Simulation summary

Q: What does ωB97M-V//ωB97X-D3(BJ) give for the homogeneous gas-phase protolytic reaction between MoOCl₄ and HCOOH producing MoO(HCOO)Cl₃ and HCl (remark: this method missed its lab check on transition metals' reaction enthalpies)?
A: The ΔrH(298 K) is -3.5 kJ mol⁻¹, the ΔGr at 1 bar and 100 °C is 4.5 kJ mol⁻¹, the ΔGr at 1 bar and 200 °C is 6.5 kJ mol⁻¹, the ΔGr at 1 bar and 300 °C is 8.4 kJ mol⁻¹ and the ΔGr at 1 bar and 400 °C is 10.1 kJ mol⁻¹.

Task: estimate the r2SCAN+rVV10 result for HCl adsorbed on fluorinated wurtzite ZnO(10-10), with 11.9 F per nm² (coverage 0.75 per nm², intact) (remark: the surface is metastable, as it has a lower form; at best metastable, as a reacted form is lower in r2SCAN+rVV10).
Answer: d_min(H···F) for Cl-H···F hydrogen bonds donated by the adsorbate 1.65 Å and largest-magnitude change in Cl-H bond length on adsorption (signed) 0.040 Å

Q: What does PBE0-D3(BJ) give for the gas-phase reaction SiCl3(NMe2) → SiCl3 + NMe2?
A: The reactant Si-N distance to the leaving group is 1.685 Å, the summed Wiberg-Mayer bond order to the departing ligand is 0.88, the relaxed bond force constant k_relaxed for the bond that dissociates is 467 N/m, the sum of Bader atomic charges over the leaving ligand in the reactant is -0.73 e and the De to unrelaxed fragments is 402 kJ mol⁻¹.

Task: estimate the HSE06-D3(BJ)//r2SCAN+rVV10 result for the reaction SiCl2(g) + H* → SiHCl2* (insertion in a surface bond) at a surface Si atom at a step's edge on H/Si(001)-(2×1) with unrebonded SB-type steps (surface supercell of 4.73 nm²) (remark: not checked against measurements).
Answer: ΔE_ads before reaction (negative if bound) -0.68 eV and reaction energy relative to the separated reactants -1.91 eV

Task: estimate the r²SCAN result for an O atom (bonded to 3 In and 1 Zn; to 4 In without the defect; 3.62 Å from the defect) at interstitial H (charge +1; as a hydroxyl; nearest metals Zn at 2.4 Å, In at 2.7 Å, In at 2.7 Å, Zn at 2.8 Å and In at 2.9 Å) in amorphous InZnO_x (In/Zn = 2/1) (remark: such values missed their lab check; a learned potential made the glass; includes a lasting rearrangement of the glass).
Answer: ¹⁷O NMR quadrupolar coupling parameter C_Q -1.25 MHz and quadrupolar asymmetry 0.81

Q: What does r²SCAN give for an O atom (bonded to 2 In, 1 Ga and 1 Zn; to 2 In and 1 Ga without the defect; 2.10 Å from the defect) at an O vacancy holding two H (charge 0; as two H on metals; the missing O was bonded to 2 In and 1 Zn; nearest metals In at 2.0 Å, In at 2.1 Å, Zn at 2.2 Å, Ga at 2.9 Å and Zn at 3.3 Å) in amorphous InGaZnO4 (cooled at 3 K/ps) (remark: not checked against measurements; a learned potential made the glass; with the core hole its sign may differ)?
A: The O 1s binding energy shift in the initial-state approximation, relative to the O mean in the pristine film is 0.28 eV and the initial-state O 1s core-level binding energy shift relative to the same atom in the defect-free structure is 0.39 eV.

Task: estimate the r2SCAN ΔSCF on HSE06 geometries result for an Al atom (bonded to 4 N at 1.85 to 1.92 Å; 0.8 Å into the Al0.25Ga0.75N from the interface at the metal face (0001) of Al0.25Ga0.75N) in a stack of Si₃N₄ on polar Al₀.₂₅Ga₀.₇₅N surfaces (remark: atoms' shifts narrowly missed their lab check; one small model of the interface; the frozen core made Al's shifts 12% off in test molecules).
Answer: Al 2p binding energy shift relative to the average inside the Al₀.₂₅Ga₀.₇₅N layer -0.09 eV

Task: estimate the r2SCAN+rVV10 result for the removal of one surface atom as TiO2(g) on initially bare TiN(100) after replacing 8.4 N per nm² with O (cell area 0.71 nm²) (remark: not checked against measurements; an upper bound; r2SCAN+rVV10's magnetism here may be an artefact).
Answer: ΔE_rem (minimum over sites found, any ligands supplied by the surface) 10.16 eV

Task: estimate the r²SCAN result for an O atom (bonded to 3 Zn; 3.50 Å from the defect) at an O vacancy holding one H (charge -1; as H on metal; the missing O was bonded to 4 Zn; nearest metals Zn at 1.1 Å, Zn at 1.6 Å, Zn at 2.2 Å, Zn at 3.2 Å and Zn at 3.3 Å) in amorphous In-Ga-Zn-O (In:Ga:Zn = 1:1:4) (remark: such values missed their lab check; a learned potential made the glass; metals trap two of the electrons, and in HSE06 such forms are almost never as stable as charge +1; includes a lasting rearrangement of the glass).
Answer: ¹⁷O NMR quadrupolar coupling parameter C_Q 4.22 MHz and quadrupolar asymmetry 0.38

Q: What does LAK with a full core hole on r2SCAN geometries give for an O atom (neighbours Zn at 1.98 Å (which has 4 O), In at 2.03 Å (4 O), In at 2.31 Å (7 O), In at 2.35 Å (6 O)) in amorphous In-Ga-Zn-O (In:Ga:Zn = 5:1:6) (defect-free, melt-quenched sample 2, broadened by 1 eV, energy scale aligned to the experimental peak of ZnO) (remark: not checked against measurements; a learned potential made the glass)?
A: The O K-edge σ_abs at peak 1 of 3 is 0.81 Mb, the O K-edge XANES peak height (absolute cross section, 2nd of 3 peaks) is 0.67 Mb and the maximum cross-section of the 3rd of 3 peaks in the O K-edge absorption spectrum is 0.41 Mb.

Q: What does r2SCAN-D4//ωB97X-D3(BJ) give for dissociative electron attachment to gas-phase BF₂(OH₂) giving BF(OH₂)⁻ (a weakly bound complex of fragments) + F (remark: not checked against measurements)?
A: The 0 K thermochemical threshold energy is 2.71 eV.

Task: estimate the r2SCAN+rVV10//rev-vdW-DF2 result for the reaction SiHCH2CHCH2* → CH2CHCH2* + SiH* on Si-terminated PtSi(011) (axes b < a < c) (remark: not checked against measurements).
Answer: reaction energy with each species adsorbed separately 0.29 eV

Task: estimate the r2SCAN with semicore states result for an O atom (bonded to 1 In, 1 Ga and 2 Zn at 1.86 to 2.22 Å) in amorphous In-Ga-Zn-O (In:Ga:Zn = 1:3:2) (quenched sample no. 7, free of defects) (remark: such values missed their lab check; a learned potential made the glass).
Answer: ¹⁷O NMR quadrupolar coupling parameter C_Q -3.35 MHz

Task: estimate the HSE06-D3//r2SCAN+rVV10 result for benzotriazole adsorbed on bare monoclinic ZrO2(-111) (coverage 0.75 × 10¹⁴ cm⁻², molecular state).
Answer: binding energy to the surface (negative if bound) -1.73 eV

Task: estimate the a collision-limit estimate on PBE0-D3(BJ) result for the gas-phase reaction ZnHBr → ZnBr + H (remark: not checked against measurements).
Answer: common logarithm of an upper bound on the high-pressure-limit rate constant in s⁻¹ at 200 °C -18.0, common logarithm of an upper bound on the high-pressure-limit rate constant in s⁻¹ at 300 °C -12.0 and common logarithm of an upper bound on the high-pressure-limit rate constant in s⁻¹ at 400 °C -7.7

Task: estimate the r2SCAN-D4//PBE0-D3(BJ) result for the gas-phase reaction HfH4 + NH3 → HfH3(NH2) + H2 (remark: not checked against measurements; the reactants first form a complex; the barrier from the reactants' complex may be much higher).
Answer: one-step enthalpic barrier at 298 K, measured from the isolated reactants -41.5 kJ mol⁻¹

Q: What does HSE give for Pd on Mo's site in free-standing monolayer 2H-MoS2 (remark: a hybrid suits the metal reservoir poorly; a lower bound, as the guest's own compounds aren't counted; not checked against measurements)?
A: The formation energy of the neutral defect under Mo-rich conditions, with μ_Pd referenced to fcc Pd is 5.36 eV and the formation energy of the neutral defect under S-rich conditions, with μ_Pd referenced to fcc Pd is 2.44 eV.

Task: estimate the r2SCAN+rVV10 result for the band of the in-plane vibration of H bonded to three Ru (the lower in wavenumber of 2 such; 26 modes per cell) on Ru(0001), with a full layer of H in fcc hollows (simulation cell of 1.0 nm²) (remark: not checked against measurements).
Answer: IR intensity per cell from the dynamic dipole normal to the surface 0.6 km/mol

Task: estimate the r2SCAN+rVV10//rev-vdW-DF2 result for dissociation of adsorbed H₂ into 2 adsorbed H atoms on Rh(111) at an I precoverage of 6.0 nm⁻² (A = 1.01 nm²) (remark: not checked against measurements; the slab's lower magnetic state isn't used).
Answer: reaction energy with each species adsorbed separately -0.37 eV

Task: estimate the B2GP-PLYP-D3(BJ)//ωB97X-D3(BJ) result for the gas-phase ion-pair formation e⁻ + CF3CHO → CF3⁻ + HCO⁺ + e⁻ (parent molecule: trifluoroacetaldehyde) (remark: not checked against measurements).
Answer: 0 K thermochemical threshold energy 9.92 eV

Q: What does r²SCAN give for an O atom (bonded to 3 In and 1 Ga at 1.87 to 2.51 Å) in amorphous InGaO_x (In/Ga = 3/1) (quenched sample no. 1, free of defects) (remark: such values missed their lab check; a learned potential made the glass)?
A: The ¹⁷O NMR quadrupolar coupling parameter C_Q is -3.27 MHz and the quadrupolar asymmetry is 0.45.

Task: estimate the HSE result for hexagonal wurtzite AlN having Be on 6.25% of its cation sites and compensating vacancies on 2.08% of its N sites (zero pressure, one Al₄₅Be₃N₄₇ SQS).
Answer: static dielectric tensor component ε11 = ε22 at constant strain (3 ∥ c) 7.91 and low-frequency dielectric constant for E ∥ c, clamped cell 9.27

Q: What does DD-RSH-CAM give for interstitial Mn in 2H-WSe2 (space group P63/mmc) (remark: a lower state may be missing; less sure for a partly filled d or f shell; this method missed its lab check)?
A: The (2+/+) thermodynamic transition level above the valence band edge is 0.97 eV and the (2+/+) thermodynamic transition level below the conduction band edge is 0.54 eV.

Task: estimate the ωB97M(2)//PBE0-D3(BJ) result for the gas-phase reaction Mg(OtBu)2 → Mg(OH)(OtBu) + Me2C=CH2 (remark: not checked against measurements).
Answer: single-step enthalpy barrier at 298 K 263.4 kJ mol⁻¹

Q: What does DFT-LDA give for polar Pca2₁ Hf₀.₅Zr₀.₅O₂ containing Ca on 6.25% of cation sites together with compensating O-site vacancies on 3.12% of O sites ((001) film, εxx = εyy = 0%, single SQS cell (Hf₁₅Zr₁₅Ca₂O₆₂)) (remark: not checked against measurements)?
A: The unit-cell parameter a is 5.201 Å, the b-axis length is 5.002 Å and the unit-cell parameter c is 5.055 Å.

Q: What does r2SCAN+rVV10 on rescaled rev-vdW-DF2 geometries give for interstitially dissolved H in the subsurface region of IrAl(110) terminated by Al and Ir (least tightly bound of 5 adsorbed H per cell (9.8 per nm²), incorporated at its most favorable site up to 2.15 Å into the slab, with the others kept on the surface) (remark: the same calculation in rev-vdW-DF2 missed its lab check on pure metals)?
A: The ΔE relative to on-surface H is 1.37 eV.

Task: estimate the r2SCAN+rVV10 result for β-Si₃N₄(0001) with 6.0 NH₂ and 6.0 NH per nm², after Cl-for-NH₂ exchange at 0.7 per nm² (cell area 1.50 nm²) (remark: from a provisional projection).
Answer: mean Cl-Si ICOHP for added chlorine bonded to 1 Si -6.88 eV and mean Cl-Si bond order (ICOBI) for added Cl bonded to 1 Si 0.78

Task: estimate the r2SCAN on r2SCAN+rVV10 geometries result for one Xe atom in OSG (SiCOH) with two methyl groups per three Si atoms (modeled as Si₂₇C₁₈O₄₅H₅₄) (min.-energy site, 1 cell, d(center–nearest atom) = 3.21 Å in pristine glass, min. contact d(Xe···H) = 3.30 Å) (remark: not checked against measurements; the glass is a bond-switching model).
Answer: gas insertion energy E_ins (w.r.t. the free gas, negative for binding) -0.06 eV

Task: estimate the RPBE result for Al at the Σ11(113)[11̄0] STGB in bcc Mo (1.01 at/nm² of solute) (remark: the same calculation in r2SCAN missed its lab check).
Answer: segregation energy at the most favorable segregation site, referenced to the lowest-energy bulk Mo site (negative means segregation is favorable) -0.38 eV

Task: estimate the r2SCAN+rVV10 result for a ferroelectric o-phase (Pca21) HfO₂ (001) layer between two grounded Rh (111) contacts (8 cation planes thick, fcc Rh strained to fit the film, abrupt single-domain model, polarization counted from cubic fluorite, at the interface that the polarization points toward) (remark: not checked against measurements; the electrode is strained by up to 5.8%).
Answer: areal density of contacts between oxygen in the film and rhodium in the electrode 7.6 per nm², shortest O(film)–Rh(electrode) distance 2.15 Å, mean contact distance d(O_film–Rh_electrode) 2.19 Å, areal density of contacts between hafnium in the film and rhodium in the electrode 34.4 per nm², shortest Hf(film)–Rh(electrode) distance 2.64 Å and mean contact distance d(Hf_film–Rh_electrode) 3.18 Å

Q: What does r²SCAN give for an O atom (neighbours Ga at 1.83 Å (which has 3 O), In at 2.24 Å (6 O), In at 2.36 Å (7 O), In at 2.59 Å (6 O); 2.9 Å from the defect) at an O vacancy (charge +1; the missing O was bonded to 1 In and 2 Ga; nearest metals Ga at 1.7 Å, Ga at 1.7 Å, In at 2.6 Å, In at 3.6 Å and In at 3.9 Å) in amorphous In-Ga oxide (In:Ga = 1:1) (remark: not checked against measurements; a learned potential made the glass; this form is never the stable one in HSE06)?
A: The isotropic ¹⁷O hyperfine constant a_iso is -44.5 MHz, the smallest-magnitude principal value of the ¹⁷O hyperfine tensor is -23.4 MHz, the intermediate-magnitude principal component of the oxygen-17 hyperfine interaction is -23.5 MHz and the principal ¹⁷O hyperfine coupling constant of largest magnitude is -86.6 MHz.

Task: estimate the r2SCAN+rVV10 result for HfCl4 adsorbed on a full inhibitor layer of 2,2,6,6-tetramethyl-3,5-heptanedione (enol) (bound by Hthd + OH* → C11H19O2* + H2O; 1.4 per nm²), less one molecule per cell, on a-SiO₂ slab with 4.1 surface OH per nm² (supercell area of 1.45 nm²) (remark: one patch of a glass that a learned potential made; the slab has a lower form).
Answer: shortest distance from the molecule's Cl to the surface's H 2.27 Å, shortest distance from the molecule's Hf to the surface's O 2.26 Å, height of the precursor Hf atom above the topmost heavy atom of the undisturbed layer -2.3 Å and Q_Bader(adsorbate) -0.07 e